{"formula": "In3GaPSb3", "sg": "Pmm2", "xc": "PET-OMAD-S (machine-learned potential)", "atomic volume [Å^3/atom]": 30.6}
{"formula": "VSn3O8", "sg": "Immm", "xc": "r2SCAN", "calculated electronic band gap [eV]": 0.96}
{"formula": "YInHf2O7", "sg": "C2", "xc": "PBEsol", "one-third of the trace of the high-frequency dielectric tensor": 3.813, "direction-averaged n(0)": 1.953}
{"formula": "SnPtS4", "sg": "C2/m", "xc": "MS2", "remark": "doubtful: it includes the strain energy of another functional's geometry", "E_f [eV per atom]": -0.42}
{"formula": "L10 titanium monoaluminide(110)", "case": "d_slab = 14.0 Å", "xc": "PBEsol", "calculated electronic band gap [eV]": 0.00, "expt.": "bulk TiAl (phase not stated): band gap = 0 eV (metallic, no gap)"}
{"formula": "Zr2SiGeO8", "sg": "Pmmm", "xc": "PBE", "average electron effective mass [m0]": 0.38}
{"formula": "LuBa2Cu3O6(101)", "sg": "P4/mmm", "case": "d_slab = 7.2 Å", "xc": "r2SCAN", "electronic density of states near the Fermi level (within about 0.2 eV) [states/eV per atom]": 0.404}
{"formula": "SrCu2Sb2(110)", "sg": "P4/nmm", "case": "d_slab = 4.5 Å", "xc": "r2SCAN", "surface energy per unit area [J m-2]": 0.59}
{"formula": "PtAuSn8", "sg": "C222", "xc": "optB86b-vdW", "calculated electronic band gap [eV]": 0.00}
{"formula": "TiInO3", "sg": "R3c", "xc": "SCAN", "magnetic moment [Bohr magnetons per atom]": 0.16}
{"formula": "Sn5S4Se6", "sg": "P-3m1", "xc": "PET-OMat-S+D3(BJ) (machine-learned potential)", "elastic constant C44 [GPa]": 8.33, "νH": 0.265}
{"formula": "GaBSb2", "sg": "R3m", "xc": "r2SCAN", "remark": "doubtful", "electronic density of states near the Fermi level (within about 0.2 eV) [states/eV per atom]": 0.024}
{"formula": "TiMoC2(11-20)", "sg": "R-3m", "case": "d_slab = 6.1 Å", "xc": "LDA", "remark": "doubtful: it includes the strain energy of another functional's geometry", "surface energy per unit area [J m-2]": 3.40}
{"formula": "Ba4HgCdSn2", "sg": "R-3m", "xc": "PBE", "remark": "doubtful", "Hill-averaged shear modulus GH [GPa]": 16.01, "aggregate Young's modulus Y (VRH) [GPa]": 39.55, "elastic constant C11 [GPa]": 47.35, "elastic constant C12 [GPa]": 14.41, "elastic constant C13 [GPa]": 12.75, "elastic constant C33 [GPa]": 49.49}
{"formula": "LiMgPdHg(110)", "sg": "F-43m", "case": "d_slab = 6.9 Å", "xc": "PBE", "mean nearest-neighbour (NN) spacing [Å]": 2.746, "vertical distance between the film's topmost and bottommost nuclei [Å]": 4.990, "shortest nearest-neighbor distance [Å]": 2.704}
{"formula": "HfZrNb2O8", "sg": "Pmm2", "case": "neutral Nb-site vacancy, 24-atom supercell", "xc": "PBEsol", "electronic density of states near the Fermi level (within about 0.4 eV) [states/eV per atom]": 0.225}
{"formula": "ThOs2Si2", "sg": "I4/mmm", "case": "Ru at the Os position, 1/10 substitution", "xc": "r²SCAN+rVV10", "electronic density of states near the Fermi level (within about 0.4 eV) [states/eV per atom]": 0.446}
{"formula": "monoclinic indium(II) selenide", "sg": "C2/m", "case": "two-dimensional (2D) nanosheet, 1L", "xc": "PBE+D3", "ionization potential [eV]": 5.48}
{"formula": "Na2ClF", "sg": "P4/mmm", "xc": "MACE-MPA-0 (machine-learned potential)", "bulk modulus B0 [GPa]": 27}
{"formula": "cobalt disilicide (CoSi2)", "case": "thin film exposing the (110) face, thickness ~8 Å, Fe replacing the outermost Si atoms", "xc": "PBEsol", "vacuum work function [eV]": 4.80}
{"formula": "NaHS", "sg": "P21/m", "case": "neutral H interstitial, 36-atom cell", "xc": "PBEsol", "total spin moment ms of the cell [μB]": 1, "largest local magnetic moment (spin contribution) [μB]": 0.228}
{"formula": "Ni2GeSi(010)", "sg": "Pmc21", "case": "d_slab = 16.9 Å", "xc": "PBEsol", "mean nearest-neighbour (NN) spacing [Å]": 2.283, "vertical distance between the film's topmost and bottommost nuclei [Å]": 15.49, "shortest nearest-neighbor distance [Å]": 2.211}
{"formula": "WMoTe3S", "case": "sheet", "xc": "PET-OMat-S (machine-learned potential)", "mixing energy relative to isostructural WMoTe4 and WMoS4 sheets [meV atom⁻¹]": -25.37}
{"formula": "GaAl2P2As", "sg": "Imm2", "case": "(010) surface, 5.9 Å film", "xc": "PBEsol", "ionization potential [eV]": 5.42}
{"formula": "MgZn2O3", "sg": "P3m1", "case": "neutral interstitial Zn, biaxial ε∥ = +0.75% in (0001) ({111} in cubic indices), 24 atoms/cell, μi from the pure elements", "xc": "PBE", "formation energy E_f [eV]": 3.84}
{"formula": "ThCo2Si2", "sg": "I4/mmm", "case": "Al at the Si position, 1/10 substitution", "xc": "r2SCAN", "electronic density of states near the Fermi level (within about 0.4 eV) [states/eV per atom]": 0.637, "total spin moment ms of the cell [μB]": 5.482, "largest local magnetic moment (spin contribution) [μB]": 0.666}
{"formula": "MnRhP4", "sg": "P2/m", "case": "(110) surface, 7.3 Å film", "xc": "PBE+rVV10L", "remark": "doubtful", "vacuum work function [eV]": 5.03}
{"formula": "In5AlAsSb5", "sg": "P1", "xc": "MACE-MPA-0 (machine-learned potential)", "atomic volume [Å^3/atom]": 33.9}
{"formula": "dipalladium silicide (Pd2Si)", "sg": "I4/mmm", "case": "+1.5% biaxial strain in the (001) plane", "xc": "LDA", "electronic density of states near the Fermi level (within about 0.4 eV) [states/eV per atom]": 0.418}
{"formula": "molybdenum(IV) sulfide (MoS2)", "case": "two-dimensional (2D) nanosheet", "xc": "LDA", "ionization potential [eV]": 6.18}
{"formula": "Ba2OI2", "sg": "Ibam", "case": "Te at the I position, doped with 25% tellurium", "xc": "PBE", "calculated largest energy gap near the Fermi level [eV]": 2.261, "calculated gap between the highest occupied and lowest unoccupied levels [eV]": 0.155}
{"formula": "GeSi2C2Sn", "sg": "P3m1", "case": "(11-20) surface, 7.0 Å film", "xc": "PBEsol", "vacuum work function [eV]": 4.75}